First-principles data

r2SCANh run on MnGa7Al24N32 in Cm finished: density = 4.01 g/cm³, energy above competing phases = 23 meV/atom
DFT-r2SCAN run on Rb2ThSi3O9 in P6_3/m finished: density = 4.25 g/cm³, energy above competing phases = -27 meV/atom, cohesive energy = 6.25 eV/atom
DFT-r2SCAN run on orthorhombic perovskite yttrium orthoscandate finished: density = 4.93 g/cm³, energy above competing phases = 15 meV/atom, cohesive energy = 7.17 eV/atom; vs measured: density = 4.931 g/cm³ (perovskite, from unit-cell volume)
r2SCAN+rVV10 run on Mg2CdSe3 in C2/m finished: density = 5.21 g/cm³, energy above competing phases = 35 meV/atom, cohesive energy = 3.37 eV/atom
DFT-r2SCAN run on SbO(PO4) in C2/c finished: density = 4.43 g/cm³, energy above competing phases = -105 meV/atom, cohesive energy = 4.82 eV/atom
DFT-r2SCAN run on La2Au in Pnma finished: density = 8.58 g/cm³, energy above competing phases = -5 meV/atom, cohesive energy = 4.38 eV/atom, states at Fermi level = 0.90 per eV per atom
DFT (LDA) run on Y4PtCu3 in Pmm2 finished: density = 7.58 g/cm³, energy above competing phases = 8 meV/atom, states at Fermi level = 0.70 per eV per atom
r2SCAN+rVV10 run on Pb2As2S5 in P2_1 finished: density = 5.63 g/cm³, energy above competing phases = -11 meV/atom, cohesive energy = 3.49 eV/atom; vs measured: density = 5.553 g/cm³ (dufrénoysite, natural mineral, specific gravity)
DFT-HSE06 run on terbium orthothiophosphate (TbPS4) in I4_1/acd finished: density = 3.81 g/cm³, energy above competing phases = -93 meV/atom
DFT-r2SCAN run on Ag2MgSiS4 in Pc finished: density = 3.79 g/cm³, energy above competing phases = 3 meV/atom, cohesive energy = 3.78 eV/atom
r2SCAN+rVV10 run on Ag16CdGa8Al7Te32 in I-4 finished: density = 5.69 g/cm³, energy above competing phases = 7 meV/atom, cohesive energy = 3.17 eV/atom, states at Fermi level = 0.18 per eV per atom
DFT-r2SCAN run on CoCu3Si8P12 in P1 finished: density = 3.29 g/cm³, energy above competing phases = 34 meV/atom, cohesive energy = 4.19 eV/atom
r2SCAN+rVV10 run on La3Ni4Al7 in C2/m finished: density = 5.51 g/cm³, energy above competing phases = 115 meV/atom, cohesive energy = 4.69 eV/atom, states at Fermi level = 0.48 per eV per atom
rev-vdW-DF2 run on Ta2Te3 in C2/m finished: density = 9.43 g/cm³, energy above competing phases = -9 meV/atom, states at Fermi level = 0.48 per eV per atom
rev-vdW-DF2 run on 3R-niobium(IV) selenide finished: density = 6.36 g/cm³, energy above competing phases = 5 meV/atom, states at Fermi level = 0.96 per eV per atom; vs measured: NbSe2 (P63/mmc): density = 6.28 g/cm³
DFT-r2SCAN run on rock-salt yttrium monoantimonide finished: density = 5.84 g/cm³, cohesive energy = 4.73 eV/atom, states at Fermi level = 0.107 per eV per atom; vs measured: density = 5.97 g/cm³ (298 K), cohesive energy = 911 kJ/mol (heats of formation)